First-principles data

pyrite-type SnO2 in Pa-3, P substituting for Sn, 1 in 8 / AM05 / substitution energy: 1.1 eV
Fe2Si in P-62m, (10-10) surface, 5.6 Å film / hybrid DFT (HSE06) / density of states within about 0.2 eV of the Fermi level: 0.328 states/eV per atom / spin polarisation near the Fermi level: -4.74 % / largest spin moment on one atom: 3.066 μB
Ca₂PbBr₆, neutral Pb on the Ca site in a sheet, 27-atom cell / DFT (LDA) / ionization energy: 7.3 eV
Co₂PtNi₂Al₅ in No. 123, (101) surface plane, 11.1 Å film / DFT-PBEsol / mean distance to the nearest neighbour: 2.441 Å / distance between the film's outermost nuclei: 10.44 Å / shortest distance between two atoms: 2.358 Å